HSE06 gives a (0 0 1) slab of Ca2MgO3 (Immm) (slab thickness = 14.6 Å) an electron affinity (EA) of 1.0 eV.

N12 gives bismuth on the antimony site (Bi_Sb) (next to 2 Mo, 3 Sb and 1 V) in VMoSb4 (Cm) (1 of 24 replaced) an energy of substitution of 0.8 eV.

r²SCAN gives a (1 1 0) slab of YSc4Pd5 (P4/mmm) (slab thickness = 7.0 Å) an E_surf of 1.2 J m⁻².

SevenNet-l3i5 (machine-learned potential) predicts that Ti4Cr3N7 (I4mm) (remark: not the ground state) has a bulk modulus K of 261 GPa.

r²SCAN gives a (1 0 0) slab of BaMgY2O5 (Immm) (slab thickness = 7.5 Å) an E_surf of 1.3 J m⁻².

PBEsol predicts that phosphorus on the selenium site (P_Se) (next to 2 Ag, 3 Ca and 1 Y) in Ca2YAgSe4 (P2/m) (1 of 16 replaced) (remark: doubtful: the moment doesn't fit the electron count, so bands are partly filled on this k-mesh) has a total spin moment ms of the cell of 0.529 μ_B and a largest single-site spin moment (m_max) of 0.104 μ_B.

AM05 gives ordered Mg2PdGa0.5Al0.5 (P-6m2) (remark: doubtful) a DOS within ~0.4 eV of EF of 0.282 states/eV per atom.

r²SCAN predicts that the neutral niobium vacancy (V_Nb) (site 1 of 5) in Nb14MoRh (P4/mmm) (vs. pure elements, 32 atoms/cell) has an E_form of 3.2 eV.

rSCAN gives ordered Rb1.5K0.5SnI6 (P1) (remark: doubtful: it includes the strain energy of another functional's geometry) a formation energy of -1.2 eV per atom.

SevenNet-l3i5 (machine-learned potential) predicts that aluminum on the cadmium site (Al_Cd) (site 4 of 4) in ordered Cd0.8Zn0.2S0.8Te0.2 (R3m) (1 of 16 replaced) has an energy of substitution of -0.8 eV.

r2SCAN+D3(BJ)-ATM gives the neutral barium vacancy (V_Ba) in Ba2Cu4SnSb3 (P-4m2) (vs. pure elements, 30 atoms/cell) an E_form of 4.2 eV.

r²SCAN predicts that the neutral magnesium vacancy (V_Mg) in Mg3Rh3Ge (R-3m) (vs. pure elements, 28 atoms/cell) has an E_form of 2.5 eV.